First-principles data

| Crystal | Space group | System | Method | Remark | Result |
|---|---|---|---|---|---|
| Heusler MnFe2Si | - | (110) in-plane biaxial strain of +0.8% | PET-OMat-S (machine-learned potential) | - | energy relative to the unstrained cell 2.070 meV/atom; mean in-plane stress, positive in tension 3.843 GPa |
| 4H-tin disulfide | - | applied [1-100]–[0001] shear of +1.12% | SCAN+rVV10 | - | energy relative to the unstrained cell 0.037 meV/atom; shear stress 0.062 GPa |
| ferroelectric orthorhombic hafnium oxide | - | -1% axial strain in the [010] direction | vdW-DF | - | energy relative to the unstrained cell 1.132 meV/atom; uniaxial stress, positive in tension -3.079 GPa |
| calcium nitride | P-3m1 | (10-10) in-plane biaxial strain of +2.4% | r²SCAN | - | energy relative to the unstrained cell 3.406 meV/atom; mean in-plane stress, positive in tension 1.354 GPa |
| Ta3Mn3Ir3Al2Tl | Imm2 | -2.25% biaxial strain in the (001) plane, other dimensions held | r²SCAN | - | energy relative to the unstrained cell 27.09 meV/atom; mean in-plane stress, positive in tension -13.89 GPa |
| Co2AlSi | Fm-3m | (110) in-plane biaxial strain of +1.6% | MACE-MPA-0 (machine-learned potential) | - | energy relative to the unstrained cell 6.653 meV/atom; mean in-plane stress, positive in tension 5.827 GPa |
| RbAu3Si | R3m | (11-20) in-plane biaxial strain of +1% | GGA-PBEsol | - | energy relative to the unstrained cell 1.266 meV/atom; mean in-plane stress, positive in tension 0.804 GPa |
| Cd3ZnSTe3 | R3m | +3% biaxial strain in the (11-20) plane, other dimensions held | GGA-PBEsol | - | energy relative to the unstrained cell 17.02 meV/atom; mean in-plane stress, positive in tension 2.831 GPa |
| strontium zinc oxide | R-3m | +2.4% (0001) biaxial strain, out-of-plane dimension fixed | r²SCAN | - | energy relative to the unstrained cell 7.073 meV/atom; mean in-plane stress, positive in tension 2.567 GPa |
| ScSbO4 | Cmmm | -0.8% axial strain in the [010] direction | r²SCAN | - | energy relative to the unstrained cell 0.855 meV/atom; uniaxial stress, positive in tension -2.503 GPa |
| Sr2AlNbO6 | Fm-3m | +3% biaxial strain in the (111) plane, other dimensions held | r²SCAN | - | energy relative to the unstrained cell 27.29 meV/atom; mean in-plane stress, positive in tension 11.92 GPa |
| Si2CSn | Fmm2 | (001) in-plane biaxial strain of +2.4% | GGA-PBEsol | - | energy relative to the unstrained cell 12.28 meV/atom; mean in-plane stress, positive in tension 4.402 GPa |
| GaAlN2 | P-4m2 | +0.8% biaxial strain in the (001) plane | DFT-LDA | - | energy relative to the unstrained cell 0.980 meV/atom; mean in-plane stress, positive in tension 2.131 GPa |
| calcium hexafluorotitanate | Fm-3m | +1% axial strain in the [110] direction | DFT-LDA | - | energy relative to the unstrained cell 0.114 meV/atom; uniaxial stress, positive in tension 0.316 GPa |
| InBiO4 | Cmmm | (001) in-plane biaxial strain of +0.75% | DFT-LDA | - | energy relative to the unstrained cell 0.879 meV/atom; mean in-plane stress, positive in tension 1.710 GPa |
| tetragonal scheelite BiVO4 | I41/a | +2% biaxial strain in the (001) plane | SG4 | - | energy relative to the unstrained cell 6.238 meV/atom; mean in-plane stress, positive in tension 4.072 GPa |
| Al5C3N | P63mc | -0.5% axial strain in the [11-20] direction | r²SCAN | - | energy relative to the unstrained cell 0.275 meV/atom; uniaxial stress, positive in tension -1.565 GPa |
| MgHgZnSe3 | P3m1 | -1% biaxial strain in the (11-20) plane | DFT-LDA | - | energy relative to the unstrained cell 1.367 meV/atom; mean in-plane stress, positive in tension -0.875 GPa |
| magnesium germanium nitride | R-3m | +3% (10-10) biaxial strain, out-of-plane dimension fixed | r²SCAN | - | energy relative to the unstrained cell 24.96 meV/atom; mean in-plane stress, positive in tension 13.62 GPa |
| ordered ZnS0.5Te0.5 | P-4m2 | under uniaxial strain of +1.6% in the [001] direction, other dimensions fixed | PET-OMAD-S+D3(BJ) (machine-learned potential) | - | energy relative to the unstrained cell 1.648 meV/atom; uniaxial stress, positive in tension 1.436 GPa |
| ordered MgS0.5Se0.5 | R-3m | (0001) in-plane biaxial strain of -1% | GGA-PBEsol | - | energy relative to the unstrained cell 2.179 meV/atom; mean in-plane stress, positive in tension -1.588 GPa |
| CaCuTeF | P4/nmm | (001) in-plane biaxial strain of +0.75% | LAK | - | energy relative to the unstrained cell 0.326 meV/atom; mean in-plane stress, positive in tension 0.590 GPa |
| Mg3AlGaSe6 | R3m | -1.5% axial strain in the [1-100] direction | r²SCAN+D3(BJ) | - | energy relative to the unstrained cell 0.891 meV/atom; uniaxial stress, positive in tension -0.800 GPa |
| Hg4SiGe3Te4 | P3m1 | (0001) in-plane biaxial strain of -2.25% | r²SCAN+SOC | doubtful | energy relative to the unstrained cell 2.809 meV/atom |
| AlB4N5 | I-4m2 | (001) in-plane biaxial strain of -0.75% | GGA-PBEsol | - | energy relative to the unstrained cell 1.714 meV/atom; mean in-plane stress, positive in tension -5.550 GPa |
| aluminum niobate | I-4m2 | (001) in-plane biaxial strain of +1% | GGA-PBEsol | - | energy relative to the unstrained cell 2.202 meV/atom; mean in-plane stress, positive in tension 3.282 GPa |
| SrHfV2O8 | C2/m | +1.5% axial strain in the [001] direction | r²SCAN | - | energy relative to the unstrained cell 0.909 meV/atom; uniaxial stress, positive in tension 1.266 GPa |
| MgGaTlSe2Te2 | C2 | applied [001]–[010] shear of +3% | GGA-PBEsol | - | energy relative to the unstrained cell 1.504 meV/atom; shear stress 0.540 GPa |
| CdZnGeSe4 | I-4 | -2.4% axial strain in the [100] direction | r²SCAN | - | energy relative to the unstrained cell 1.314 meV/atom; uniaxial stress, positive in tension -0.653 GPa |
| Al2In2PAsSb2 | Cm | -1.5% axial strain in the [100] direction | r²SCAN | - | energy relative to the unstrained cell 1.969 meV/atom; uniaxial stress, positive in tension -1.499 GPa |
| gamma-gallium selenide | R3m | applied [11-20]–[1-100] shear of +1.5% | r²SCAN+D3(BJ) | - | energy relative to the unstrained cell 0.670 meV/atom; shear stress 0.584 GPa |
| Ba3Au2Zn2As4 | P-3m1 | -1.5% axial strain in the [1-100] direction | BEEF-vdW | - | energy relative to the unstrained cell 1.399 meV/atom; uniaxial stress, positive in tension -1.139 GPa |